HSE06 run on V_N near the Si3N4/Si(001) interface, 0.3 Å from interface 1 on the amorphous Si3N4 side (remark: one site in one model; the carrier is trapped on other atoms nearby; the defect moves or rebonds away from this site; this method missed its lab check) finished: 0/-1 trap level above the silicon valence band edge = 0.46 eV
r2SCAN run on single Si vacancy in the near-interface region of SiO2 on (111)-oriented Si, 8.0 Å into the Si from interface 1, at a site bonded to 4 Si (remark: one site in one model; one charge is only metastable; the same calculation in HSE06 missed its lab check) finished: +2/+1 trap level above the silicon valence band edge = -0.31 eV, +1/0 trap level above the silicon valence band edge = -0.13 eV
HSE06 run on interstitial H near the interfaces of the HfO2/SiO2 stack on Si(110), 1.8 Å into the amorphous SiO2 from interface 1, the upper (110) face of Si against SiO2, bonded to 1 O at charge +1, bonded to 1 Hf + 1 Si at charge -1 (remark: one site in one model; a metastable level; the H stays a proton, with its electrons on the stack's own atoms; its depth differs with its charge; this method missed its lab check) finished: 0/-1 trap level above the silicon valence band edge = 0.09 eV, separation of the Si conduction-band bottom from the 0/-1 charge-state transition level, E_CBM − ε = 1.03 eV, (0/-1) charge transition level above the VBM of amorphous SiO2 = 3.69 eV, (0/-1) charge transition level below the CBM of amorphous SiO2 = 3.78 eV, (0/-1) charge transition level above the VBM of amorphous HfO2 = 2.95 eV, (0/-1) charge transition level below the CBM of amorphous HfO2 = 2.61 eV